At the BEEF-vdW on rev-vdW-DF2 geometries level, an ordered monolayer of the thiol C18H38S (R-SH → RS* + ½ H2, R = octadecyl) on clean TiC(100) surface (remark: not checked against measurements; a small difference, which magnifies errors) shows a ΔE_rxn per additional molecule for a coverage change from 3.57 to 4.29 nm⁻² (exothermic if negative) of 0.7 eV and a ΔE_rxn per additional molecule for a coverage change from 4.29 to 5.36 nm⁻² (exothermic if negative) of -1.4 eV.

At the HSE06 on r²SCAN+rVV10 geometries level, Zn-Ti co-doped wurtzite AlN with 16.7% Zn and 16.7% Ti on the cation sites ((0001) film, +3% biaxial strain, Al32Zn8Ti8N48 SQS cell, homogeneous polarization switching via the h-BN-like structure) shows a calculated VBM–CBM gap (at the transition state) of 1.25 eV.

According to r²SCAN, an O atom (bonded to 3 In; 3.94 Å from the defect) at interstitial H (charge +1; as a hydroxyl; nearest metals Ga at 2.5 Å, In at 2.6 Å, In at 2.9 Å, In at 3.0 Å and In at 3.1 Å) in non-crystalline In-Ga oxide of metal composition In:Ga = 3:1 (remark: such values missed their lab check; a learned potential made the glass) has a ¹⁷O C_Q of 4.78 MHz and an electric-field-gradient (EFG) asymmetry η of 0.37.

At the optB88-vdW//rev-vdW-DF2 level, the reaction SiH2SiH2* → 2 SiH2* on Si-terminated Mo3Si(110) precovered with 5.9 O per nm² (1.35 nm² cell) (remark: not checked against measurements; an adsorbate has partly split; the layer rearranges into a higher form than its reference, and a lower one may exist) shows a reaction energy with each species adsorbed separately of -0.12 eV.

According to r²SCAN+rVV10, the band of the Ga-O stretch of O bonded to Ga and W (one mode per cell) at the reacting site before the step O-WF5* + H2O → O-WF4(OH)* + HF (earlier: WF6 binds at O-H and loses F as HF) on amorphous InGaZnO4 surface model (OH coverage = 6.9 nm⁻²) (cell area 1.2 nm²) (remark: one small patch, and a learned potential made the glass; less sure, as it couples to atoms that were held) has a contribution of the assigned motion to the band of 72 %.

According to transition-state theory on RPBE with r²SCAN+rVV10's prefactor, a lone Ta adatom at a square-microfaceted A step on Os(0001) (remark: the same calculation in r2SCAN+rVV10 missed its lab check on barriers) has a hop frequency per pathway on the terrace at 25 °C of 480 s⁻¹, a hop frequency per pathway on the terrace at 100 °C of 42000 s⁻¹, a hop frequency per pathway on the terrace at 250 °C of 7e+06 s⁻¹ and a hop frequency per pathway on the terrace at 400 °C of 1.2e+08 s⁻¹.

At the r²SCAN ΔSCF level, an O atom (neighbours Ga at 1.79 Å (which has 4 O), In at 2.08 Å (5 O), In at 2.11 Å (6 O)) in a-InGaZnO (In:Ga:Zn = 2:3:1) (sample 8, generated by quenching, no defect introduced) (remark: not checked against measurements; a learned potential made the glass) shows an E_B(O 1s) − ⟨E_B(O 1s, defect-free film)⟩ of -0.02 eV.

At the RPBE//r²SCAN+rVV10 level, the reaction O-AlMeCl* + NH3 → O-AlMe(NH2)* + HCl (co-reactant's ligand exchange; following O-H* + AlMe2Cl → O-AlMeCl* + CH4; the grafted Al is bonded to one O and one OH of the surface) on α-cristobalite SiO2(101) at a hydroxyl coverage of 4.9 nm⁻² (one OH per silanol Si) (1.63 nm² supercell) (remark: not checked against measurements; includes a rearrangement of the surface) shows an energy change on reactant adsorption (adsorbed minus separated) of -1.01 eV.

At the r²SCAN+rVV10 level, a t-Hf0.5Zr0.5O2 (100) slab in vacuum (P42/nmc, 8 cation layers) (Miller indices referred to a 3.6 × 3.6 × 5.2 Å cell, alternating Hf and Zr planes, 1 O adsorbed as peroxide per 37 Å² cell on each surface) (remark: not checked against measurements; it may have no barrier to the lower form; only metastable) shows a layer-averaged cation Bader charge (cation layer 7, numbered from the side with the higher vacuum level) of 2.65 e and a layer-averaged cation Bader charge (cation layer 8, numbered from the side with the higher vacuum level) of 2.60 e.

At the r²SCAN level, the (111) face of Nb (space group Im-3m) (relaxed 1×1 slab, 16.2 Å thick, cleaved across a 0.95 Å interlayer gap) (remark: r2SCAN probably overstates the clean faces' magnetism) shows a work function φ of 3.88 eV. When it is measured, the work function is 4.36 eV (bcc, single crystal, (111) face).

At the r²SCAN+rVV10 level, an O atom (bonded to O, and to Hf of the surface) of intact adsorbed O3 on fluorinated m-HfO2(001) with 7.6 bridging F/nm² (coverage = 0.95/nm2) (remark: one of several forms of this termination; the surface is metastable, as it has a lower form) shows a d(O–O) of 1.28 Å, an O(adsorbate)-Hf(surface) bond distance of 2.40 Å and a height above the topmost non-hydrogen atom of the adsorbate-free surface of 1.2 Å.

According to r²SCAN, antimony-doped Zn2SnO4 (P4122) (Sb on 3.12% of Zn sites, 7.7 × 10²⁰ Sb atoms per cm³) (periodically repeated neutral dopants, site with 4 O neighbors and point symmetry 2, r2SCAN lattice constants of the pristine host, no SOC) (remark: not checked against measurements) has a rigid-band E_F − E_CBM of the pure host at equal electron concentration of 0.966 eV and a D(E_F) for rigid bands of the pure host at matched electron density of 1.5e+21 per eV per cm³.

According to transition-state theory with Eckart tunneling on r²SCAN-D4//ωB97X-D3(BJ), the insertion Ti(CH3)Cl3(g) + SiCl2(g) → Ti(SiCl2CH3)Cl3(g) (remark: the same calculation in ωB97M-V missed its lab check on rates; may be far slower at low pressure) has a log10 of the high-pressure-limit rate constant (cm³ molecule⁻¹ s⁻¹) at 100 °C of -14.5, a log10 of the high-pressure-limit rate constant (cm³ molecule⁻¹ s⁻¹) at 200 °C of -14.5, a log10 of the high-pressure-limit rate constant (cm³ molecule⁻¹ s⁻¹) at 300 °C of -14.5 and a log10 of the high-pressure-limit rate constant (cm³ molecule⁻¹ s⁻¹) at 400 °C of -14.5.

According to harmonic transition-state theory on optB88-vdW//rev-vdW-DF2, CH3NC(CH3)N* → CH3CNCH3* + N* on the Sc/Si-terminated ScSi(010) surface (lattice constants c < a < b) (remark: the same calculation in rev-vdW-DF2 missed its lab check on barriers) has a base-10 logarithm of the per-site reverse rate constant in s⁻¹ at 300 °C and unit coverages of 7.3.

At the LAK on r²SCAN geometries level, an O atom (bonded to 4 Zn; 2.69 Å from the defect) at interstitial H (charge -1; as a hydroxyl; nearest metals Zn at 2.4 Å, Zn at 2.6 Å, Zn at 2.7 Å, Zn at 2.7 Å and Zn at 2.7 Å) in non-crystalline Ga-Zn oxide of metal composition Ga:Zn = 1:5 (remark: such values missed their lab check; a learned potential made the glass; metals trap two of the electrons, and in HSE06 such forms are almost never as stable as charge +1; includes a lasting rearrangement of the glass) shows a ¹⁷O C_Q of 3.20 MHz.

According to PBE0-D3(BJ)/SMD//B3LYP-D4, Si-Si scission by HF(aq) (Si model cluster: SiF3-SiH2SiH3) (3 additional explicit water molecules, 1 M etchant, associative mechanism) (remark: this method missed its lab check; B3LYP-D4 and ωB97M-V disagree, so the saddle may be misplaced) has an activation free energy at 25 °C (largest rise from the reactants or any earlier minimum) of 94.8 kJ/mol and a log₁₀(k_TST/s⁻¹) per bond (25 °C, [etchant] = 1 M) of -3.8.